First-principles data

According to HSE06 ΔSCF on r2SCAN geometries, the O interstitial complexed with the O interstitial in 4H-SiC (4H polytype, charge -2, atom: O with 1 C at 1.44 Å and 2 Si at 1.63 to 2.09 Å, part of the defect) (remark: such values missed their lab check) has an O 1s BE shift referenced to the oxygen-on-carbon defect with charge +2 of -3.09 eV.
At the r2SCAN+rVV10 level, a C atom (in C9H24HfN3; bonded to 3 H and N; one of 3 alike) of the adsorbed product of the step Si-H* + Hf(NEtMe)4 → Si-Hf(NEtMe)3* + HNEtMe on Si0.5Ge0.5(100)-(2×1), with one H on each dimer atom (coverage 0.82 per nm²) (remark: one random arrangement of the alloy; the product may have lower forms) shows a d_C-H of 1.10 Å, a d_C-N of 1.45 Å and a Δz above the uppermost heavy atom of the adsorbate-free surface of 2.1 Å.
According to rev-vdW-DF2, CH2CCC adsorbed on Ni/Si-terminated NiSi(111) (remark: this method missed its lab check) has a ΔE$_f$ [CH$_4$(g)/H$_2$(g) reference] of 4.95 eV.
According to transition-state theory on CCSD(T)//PBE0-D3(BJ) with Lindemann falloff, the gas-phase reaction Al(N(CH3)2)3 → AlH(N(CH3)2)2 + CH3NCH2 (remark: the same calculation in ωB97M-V missed its lab check on main-group rates) has a log10(k$_{uni}$/s⁻¹) at 300 °C, 100 Pa N$_2$ buffer gas of -3.2.